Simulation summary

When Cd4MgHgSe4Te2 (Pmn2_1) (2 + 2 superlattice) is calculated with HSE06, the mean distance from Mg to its 4 nearest neighbours is 2.690 Å.
We ran r²SCAN on Ba2CaMgPb2 (Pmc2_1) (1 + 1 superlattice) and found that its mean distance from Mg to its 4 nearest neighbours is 3.186 Å.
We ran HSE06 on Mg2Zn2SSe3 (Fmm2) (3 + 3 superlattice) and found that its mean distance from Mg to its 4 nearest neighbours is 2.529 Å.